crystal, case, theory, nearest surface Rh distance from adsorbate H [angstrom]
additional H adatom on Rh(211) already carrying 11.2 H atoms/nm², cell cross-section 1.07 nm^2, rev-vdW-DF2, 1.75